r2SCAN+rVV10 run on methylated amorphous SiO2 (a model of SiOCH), with 2.8 Si-CH3 and 1.4 OH per nm², reaction AlH3(NMe3) → AlH3* + NMe3 (AlH3(NMe3) = trihydrido(trimethylamine)aluminium), 1.45 nm² cell (remark: not checked against measurements; one patch of a glass that a learned potential made; the slab may have a lower form) finished: ΔE_rxn (separated reactants → adsorbed products) = -0.08 eV, ΔEr for non-interacting reactants going to non-interacting products = 0.44 eV, desorption energy E_des of the gas-phase product = 0.53 eV
RPBE//rev-vdW-DF2 run on reaction Mo(CH2CHCH2)Cp(CO)2* + H* → MoCp(CO)2* + CH3CHCH2* on Mo(111) (remark: this method puts whole depositions too far uphill) finished: surface reaction energy ΔE, each adsorbate in its own cell = -1.26 eV
rev-vdW-DF2 run on Mo(NH)I3* + H* → Mo(NH)I2* + HI* on the Mo/N-terminated β-Mo2N(001) surface (remark: this method puts whole depositions too far uphill; the program warned about an electronic state) finished: surface reaction energy ΔE, each adsorbate in its own cell = 1.75 eV
optB88-vdW//rev-vdW-DF2 run on CH3C* → CH2C* + H* on Ru(10-15) (remark: not checked against measurements) finished: surface reaction energy ΔE, each adsorbate in its own cell = -0.39 eV
optB88-vdW//rev-vdW-DF2 run on the reaction BH2OC(CH3)(CHC(CH3)(O))* → BHOC(CH3)(CHC(CH3)(O))* + H* on Co(0001) (remark: not checked against measurements) finished: surface reaction energy ΔE, each adsorbate in its own cell = -0.25 eV
RPBE//r2SCAN+rVV10 run on clean (111) facet of Cu, reaction aniline → NHPh* + H* (by N-H scission), 0.88 nm² cell (remark: not checked against measurements) finished: ΔEr for forming the adsorbed products from the non-interacting reactants, with the surface annealed = 1.33 eV
RPBE//rev-vdW-DF2 run on dissociation step Mo(PF3)4(a) → Mo(PF3)3(a) + PF3(a) on the Si-terminated (10-11) slab of hexagonal MoSi2 (remark: this method puts whole depositions too far uphill) finished: surface reaction energy ΔE, each adsorbate in its own cell = -1.32 eV
rev-vdW-DF2 run on reaction Ta(N(CH3)2)5(NH)* → Ta(N(CH3)2)5* + NH* on N-terminated ε-TaN(10-11) (remark: this method puts whole depositions too far uphill) finished: surface reaction energy ΔE, each adsorbate in its own cell = -0.66 eV
optB88-vdW//r2SCAN+rVV10 run on non-crystalline TiO2 with 4.1 surface OH groups per square nanometer, reaction C4H10O3P* + H2 → BuPO3H2 + H* at a full inhibitor layer of butylphosphonic acid (bound by BuPO3H2 + OH* → PC4H10O3* + H2O; 3.4 per nm²), 1.46 nm² cell (remark: r2SCAN+rVV10 missed its lab check on layers' densities and losses; one patch of a glass that a learned potential made) finished: ΔE_rxn (separated reactants → adsorbed products) = 1.83 eV, ΔEr for non-interacting reactants going to non-interacting products = 3.52 eV, desorption energy E_des of the gas-phase product = 1.69 eV
RPBE//rev-vdW-DF2 run on surface reaction H2_ads → 2 H_ads at the N/Ti-terminated (100) surface of TiN (remark: not checked against measurements) finished: surface reaction energy ΔE, each adsorbate in its own cell = 0.54 eV
rev-vdW-DF2 run on elementary step CH2* → CH* + H* on the Si-terminated (011) surface of MnP-type RhSi (axes b < a < c) (remark: not checked against measurements) finished: surface reaction energy ΔE, each adsorbate in its own cell = 0.77 eV
RPBE//r2SCAN+rVV10 run on hydroxylated α-Al2O3(0001), with 15.3 bridging OH per nm², reaction O-H* + O-ZrCl3* → (O)2ZrCl2* + HCl (later ligand exchange; following O-H* + ZrCl4 → O-ZrCl3* + HCl; the grafted Zr is bonded to one O and two OH of the surface), 1.37 nm² cell (remark: not checked against measurements) finished: reaction energy to the separated products at the best site found = 1.12 eV